With LAK on r²SCAN geometries, we obtain for an O atom (bonded to 2 In and 1 Zn; to 2 In and 2 Zn without the defect; 3.34 Å from the defect) at an O vacancy holding two H (charge 0; as two H on metals; the missing O was bonded to 4 In; nearest metals In at 1.9 Å, In at 2.4 Å, In at 2.6 Å, In at 3.5 Å and In at 3.6 Å) in amorphous mixed oxide of indium, gallium and zinc in the atomic proportions 2:1:1 (remark: such values missed their lab check; a learned potential made the glass; includes a lasting rearrangement of the glass) a ¹⁷O quadrupole coupling constant (C_Q) of 4.18 MHz.

Calculations on an O atom (bonded to 2 Ga and 1 Zn at 1.85 to 2.00 Å) in amorphous mixed oxide of indium, gallium and zinc in the atomic proportions 1:3:2 (pristine, quenched model 7) with r2SCAN (remark: such values missed their lab check; a learned potential made the glass) yield a ¹⁷O quadrupole coupling constant (C_Q) of 6.06 MHz and an EFG asymmetry parameter η of 0.48.

With r²SCAN with semicore states, we obtain for an O atom (bonded to 1 In, 2 Ga and 1 Zn at 1.86 to 2.27 Å) in amorphous InGaZnO4 (defect-free, quenched sample 6) (remark: such values missed their lab check; a learned potential made the glass) a ¹⁷O quadrupole coupling constant (C_Q) of -2.37 MHz.

With HSE06 on r²SCAN geometries, we obtain for an O atom (bonded to 2 In and 2 Zn; 3.29 Å from the defect) at an O vacancy holding one H (charge -1; as H on metal; the missing O was bonded to 1 In and 3 Zn; nearest metals Ga at 1.5 Å, In at 1.8 Å, Zn at 2.5 Å, Zn at 2.6 Å and Zn at 3.3 Å) in amorphous In-Ga-Zn oxide (In:Ga:Zn = 1:1:4) (remark: such values missed their lab check; a learned potential made the glass; metals trap two of the electrons, and in HSE06 such forms are almost never as stable as charge +1) a ¹⁷O quadrupole coupling constant (C_Q) of -2.23 MHz.

With HSE06 on r²SCAN geometries, we obtain for an O atom (bonded to 2 Ga and 1 Zn; 2.99 Å from the defect) at interstitial H (charge -1; as a hydroxyl; nearest metals Ga at 2.5 Å, Ga at 2.5 Å, Zn at 2.5 Å, Zn at 2.6 Å and Zn at 2.8 Å) in a-GaZnO (Ga:Zn = 1:1) (remark: such values missed their lab check; a learned potential made the glass; metals trap two of the electrons, and in HSE06 such forms are almost never as stable as charge +1) a ¹⁷O quadrupole coupling constant (C_Q) of 6.54 MHz.

With HSE06 on r²SCAN geometries, we obtain for an O atom (bonded to 1 In and 3 Ga; to 1 In and 2 Ga without the defect; 3.33 Å from the defect) at an O vacancy holding one H (charge -1; as H on metal; the missing O was bonded to 1 In and 2 Ga; nearest metals Ga at 1.7 Å, In at 1.8 Å, Ga at 2.3 Å, Ga at 3.2 Å and Ga at 3.3 Å) in amorphous mixed oxide of indium, gallium and zinc in the atomic proportions 1:4:1 (remark: such values missed their lab check; a learned potential made the glass; metals trap two of the electrons, and in HSE06 such forms are almost never as stable as charge +1) a ¹⁷O quadrupole coupling constant (C_Q) of 2.88 MHz.

With r2SCAN, we obtain for an O atom (bonded to 2 Ga and 1 Zn; 3.84 Å from the defect) at an O vacancy holding two H (charge +2; as one H on metal and a hydroxyl; the missing O was bonded to 2 In and 2 Ga; nearest metals Ga at 1.8 Å, Ga at 2.2 Å, In at 2.4 Å, In at 2.5 Å and Zn at 3.5 Å) in amorphous In-Ga-Zn oxide (In:Ga:Zn = 4:2:3) (remark: such values missed their lab check; a learned potential made the glass) a ¹⁷O quadrupole coupling constant (C_Q) of 4.27 MHz and an EFG asymmetry parameter η of 0.71.

Calculations on an O atom (bonded to 2 In and 2 Zn; 3.42 Å from the defect) at an O vacancy holding two H (charge +2; as one H on metal and a hydroxyl; the missing O was bonded to 1 In, 1 Ga and 2 Zn; nearest metals Zn at 1.7 Å, Ga at 2.0 Å, Zn at 2.1 Å, In at 3.0 Å and Ga at 3.4 Å) in amorphous In-Ga-Zn oxide (In:Ga:Zn = 3:1:2) with LAK on r²SCAN geometries (remark: such values missed their lab check; a learned potential made the glass; includes a lasting rearrangement of the glass) yield a ¹⁷O quadrupole coupling constant (C_Q) of -1.69 MHz.

With LAK on r²SCAN geometries, we obtain for an O atom (bonded to 4 In; 3.29 Å from the defect) at an O vacancy (charge 0; the missing O was bonded to 2 In and 1 Zn; nearest metals In at 1.3 Å, In at 2.2 Å, Zn at 2.8 Å, Ga at 3.2 Å and In at 3.5 Å) in amorphous mixed oxide of indium, gallium and zinc in the atomic proportions 3:1:1 (remark: such values missed their lab check; a learned potential made the glass; includes a lasting rearrangement of the glass) a ¹⁷O quadrupole coupling constant (C_Q) of 2.40 MHz.

With r2SCAN, we obtain for an O atom (bonded to 1 In, 1 Ga and 2 Zn at 1.87 to 2.36 Å) in amorphous mixed oxide of indium, gallium and zinc in the atomic proportions 2:2:1 (pristine, quenched model 7) (remark: such values missed their lab check; a learned potential made the glass) a ¹⁷O quadrupole coupling constant (C_Q) of 2.07 MHz and an EFG asymmetry parameter η of 0.65.

Calculations on an O atom (bonded to 3 In; 3.71 Å from the defect) at interstitial H (charge -1; as a hydroxyl; nearest metals In at 2.6 Å, In at 2.7 Å, In at 2.8 Å, In at 2.9 Å and In at 3.0 Å) in amorphous In2O3 with LAK on r²SCAN geometries (remark: such values missed their lab check; a learned potential made the glass; metals trap two of the electrons, and in HSE06 such forms are almost never as stable as charge +1; includes a lasting rearrangement of the glass) yield a ¹⁷O quadrupole coupling constant (C_Q) of -4.02 MHz.

With HSE06 on r²SCAN geometries, we obtain for an O atom (bonded to 1 In, 2 Ga and 1 Zn; 2.62 Å from the defect) at an O vacancy holding two H (charge +2; as one H on metal and a hydroxyl; the missing O was bonded to 2 In, 1 Ga and 1 Zn; nearest metals Zn at 2.0 Å, Ga at 2.1 Å, In at 2.5 Å, In at 2.9 Å and Ga at 3.2 Å) in amorphous mixed oxide of indium, gallium and zinc in the atomic proportions 1:2:1 (remark: such values missed their lab check; a learned potential made the glass) a ¹⁷O quadrupole coupling constant (C_Q) of 3.03 MHz.